First-principles data

formula  space group  system  method  remark  result
Nb₅Ga₄  P6₃/mcm  cell and coordinates from the r²SCAN meta-GGA  DFT-HSE06  -  product ρλ of resistivity and mean free path (constant mean free path, along a) 29.7 ×10⁻¹⁶ Ω m²; product ρλ of resistivity and mean free path (constant mean free path, along c) 24.1 ×10⁻¹⁶ Ω m²; product ρλ of resistivity and mean free path (constant mean free path, from the conductivity's mean over directions) 27.6 ×10⁻¹⁶ Ω m²
interstitial H near the interface of Al2O3 on As-terminated In0.5Ga0.5As(001)  -  As-terminated lower (001) surface of In₀.₅Ga₀.₅As adjoining Al₂O₃ (interface 2), 1.6 Å into In₀.₅Ga₀.₅As, attached to 1 As when the charge is +1 and 1 As when it is -1  DFT-HSE06  one site in one model; one charge is only metastable; not converged with the cell's size; this method missed its lab check  transition level above valence band of In0.5Ga0.5As (+1/-1) 0.58 eV; transition level below conduction band of In0.5Ga0.5As (+1/-1) -0.06 eV; transition level above valence band of amorphous Al2O3 (+1/-1) 4.16 eV; transition level below conduction band of amorphous Al2O3 (+1/-1) 1.28 eV
CHF3 adsorbed on Rh(111)  -  -  r²SCAN+rVV10//rev-vdW-DF2  the same calculation in rev-vdW-DF2 missed its lab check; the slab's lower magnetic state isn't used  adsorption energy (negative if bound) -0.28 eV; formation energy (against HF(g), CH4(g) and H2(g)) 1.84 eV
the gas-phase reaction Mo(NtBu)2(StBu)2 + NH3 → Mo(NtBu)2(NH2)(StBu) + tBuSH  -  -  ωB97M(2)//PBE0-D3(BJ)  not checked against measurements  reaction enthalpy at 298 K 58.9 kJ/mol
O⁻ formation from gaseous SiOCl by electron-induced ion-pair dissociation, leaving SiCl⁺  -  -  ωB97M-V//ωB97X-D3(BJ)  not checked against measurements  thermochemical threshold energy at 0 K 11.20 eV
gaseous TaCl4(NHtBu)  -  name: (tert-butylamido)tetrachlorotantalum  ωB97M-V//ωB97X-D3(BJ)  not checked against measurements  vertical ionization energy 9.91 eV; vertical electron affinity 1.92 eV; adiabatic electron affinity 2.30 eV; anion vertical detachment energy 2.63 eV
Al(CH3)2 adsorbed on Al-terminated θ-CuAl2(001)  -  -  rev-vdW-DF2  this method missed its lab check  formation energy (against Al(s), CH4(g) and H2(g)) 0.77 eV
InGaZnO₄  P2/m  Co_{Ga} defect, Ga and Zn arranged in rows, 0 charge state, total spin 2, symmetry close to Cs  DFT-HSE06  -  net spin on all the Co atoms 3.17 electrons; net spin on all the Ga atoms 0.01 electrons; net spin on all the In atoms 0.00 electrons; net spin on all the O atoms 0.79 electrons; net spin on all the Zn atoms 0.03 electrons
the reaction CH3CC* → CH2CC* + H* on Mo/N-terminated β-Mo2N(001)  -  -  harmonic transition-state theory on optB88-vdW//rev-vdW-DF2  the same calculation in rev-vdW-DF2 missed its lab check on barriers; the program warned about an electronic state  log10 of the backward rate constant in s⁻¹ (300 °C, per site at unit coverages) 5.7
N dangling bond (backed by three Ga) near the interface of Al₂O₃ on GaN(0001)  -  1.3 Å from the Al₂O₃/N-face GaN(0001̄) interface (interface 2), on the GaN side  DFT-HSE06  one site in one model; shallow levels aren't counted  stable charge with the Fermi level at the VBM of GaN 0.00 e; stable charge with the Fermi level at the CBM of GaN -1 e
bare C54-TiSi2(001)  -  reaction Hf(NMe2)4 → Hf(NMe2)3* + NMe2* (Hf(NMe2)4 = tetrakis(dimethylamido)hafnium) at a full inhibitor layer of butanethiol (bound by BuSH → C4H9S* + H*; 5.1 per nm²), 1.57 nm² cell, gas at 10 Pa  transition-state theory on optB88-vdW//r²SCAN+rVV10  not checked against measurements; a surface atom is drawn up, over an unknown barrier; from a constrained structure, not a true saddle; includes a rearrangement of the surface; other bonds change too; the inhibitors move aside, over an unknown barrier; the slab has a lower form; with estimated vibrations  log10 of the rate constant of the reaction from the adsorbed state in s⁻¹ (250 °C) -24.9
a-SiBCN (8 at.% H, Si₂₈B₂₄N₅₄C₈H₁₀ supercell)  -  reaction Si-C + HF → Si-F + H-C of one molecule with one Si-C bond, at the bond giving the lowest saddle point located  PBE0-D3(BJ) on r²SCAN+rVV10 geometries  barely checked against measurements; the glass is a bond-switching model; this glass's gap and easiest reactions may be those of defects; probably about 0.2 eV too low, to judge by coupled cluster on molecules; the molecule may have easier ways to react; the attacked bond doesn't fully break  activation barrier (from the molecule's lowest state beside the bond) 0.29 eV
adsorbate-free Ru(0001)  -  reaction ZnEt* → Zn* + Et* (further dissociation; following ZnEt2 → ZnEt* + Et*; the grafted Zn is bonded to three Ru of the surface), 1.01 nm² slab cell  rev-vdW-DF2//r²SCAN+rVV10  not checked against measurements  activation barrier 0.45 eV; reverse barrier 0.52 eV
SiMe3(NMe2) adsorbed on bare Al(111)  -  coverage 0.91 per nm², intact  rev-vdW-DF2  the same calculation in r2SCAN+rVV10 missed its lab check  adsorption energy (negative if bound) -0.70 eV
CH₂NH₂* → CH₂NH* + H* on Ni(111)  -  -  harmonic transition-state theory on RPBE//rev-vdW-DF2  -  log10 of the forward rate constant in s⁻¹ (200 °C) 2.6; log10 of the forward rate constant in s⁻¹ (300 °C) 4.5; log10 of the forward rate constant in s⁻¹ (400 °C) 5.9; log10 of the backward rate constant in s⁻¹ (300 °C, per site at unit coverages) 5.3
gaseous TaEtCl4  -  name: tetrachloro(ethyl)tantalum  binary-encounter-Bethe (BEB) theory on Hartree-Fock orbitals with an ωB97M-V threshold  not checked against measurements; Hartree-Fock's electronic state may differ from DFT's  peak total electron-impact ionization cross section 20.9 Å²; electron energy at the peak of the ionization cross section 74 eV
the reaction NH3* + F* → NH2* + HF* on Si-terminated IrSi(011) (axes b < a < c)  -  -  optB88-vdW//rev-vdW-DF2  not checked against measurements  reaction energy (each species adsorbed separately) 1.61 eV
gaseous SeMe(NH2)  -  -  PBE0-D3(BJ)  -  Se-C distance (centre to ligand) 1.936 Å; Se-N distance (centre to ligand) 1.855 Å; intrinsic atomic orbital charge on the central Se 0.28 e; Bader charge on the central Se 0.42 e
F on O's site in amorphous Ga-Zn oxide (Ga:Zn = 1:2)  -  at an O site originally bonded to Zn at 1.90 Å, Zn at 1.92 Å, Zn at 1.95 Å, Zn at 2.04 Å, Fermi level at the conduction band minimum, against ½F2 and ½O2  DFT-HSE06  a learned potential made the glass; not checked against measurements; one site in one model  formation energy (charge +1) -0.61 eV
monoclinic ZrO₂  P2₁/c  Bi_{Zr} defect, charge state +1  DFT-r2SCAN  such values missed their lab check  initial-state O 1s binding-energy shift from the perfect crystal (one atom 2.1 Å from the defect's centre, the lower in value of 2 sorts there) 0.67 eV; initial-state O 1s binding-energy shift from the perfect crystal (mean over 2 atoms 2.1 Å from the defect's centre, the higher in value of 2 sorts there) 0.77 eV; initial-state O 1s binding-energy shift from the perfect crystal (mean over 2 atoms 2.2 Å from the defect's centre, the lower in value of 2 sorts there) 0.55 eV; initial-state O 1s binding-energy shift from the perfect crystal (one atom 2.2 Å from the defect's centre, the higher in value of 2 sorts there) 0.61 eV; initial-state O 1s binding-energy shift from the perfect crystal (one atom 2.3 Å from the defect's centre) 0.31 eV; initial-state O 1s binding-energy shift from the perfect crystal (one atom 3.6 Å from the defect's centre) 0.18 eV
gas-phase DEA reaction RhClBr + e⁻ → RhBr⁻ + Cl  -  -  B2GP-PLYP-D3(BJ)//ωB97X-D3(BJ)  not checked against measurements  thermochemical threshold energy at 0 K 1.23 eV
monoclinic HfO₂  -  Hᵢ defect, in the most stable geometry along its diffusion pathway  DFT-HSE06  a rival form or path lies close; not checked against measurements  lowest principal value of the elastic dipole (positive if it expands the crystal) (charge +1, Fermi level at the valence band top) -1.6 eV; middle principal value of the elastic dipole (positive if it expands the crystal) (charge +1, Fermi level at the valence band top) 1.4 eV; highest principal value of the elastic dipole (positive if it expands the crystal) (charge +1, Fermi level at the valence band top) 5.5 eV
ZrO₂:Y (6.25 cat%) in the monoclinic P21/c phase with compensating V_O on 1.56% of sites  -  fully relaxed Zr₃₀Y₂O₆₃ supercell, one special quasi-random structure  DFT-HSE06  -  mean static permittivity (at fixed strain) 19.0; mean optical permittivity 4.43; lowest principal static permittivity (at fixed strain) 16.4; middle principal static permittivity (at fixed strain) 19.4; highest principal static permittivity (at fixed strain) 21.0
gas-phase reaction AlEt2Cl + H2O → AlEtCl(OH) + C2H6  -  -  CCSD(T)//PBE0-D3(BJ)  not checked against measurements; the reactants first form a complex; the barrier from the reactants' complex may be much higher  activation enthalpy at 298 K (one step, from separated reactants) -11.4 kJ/mol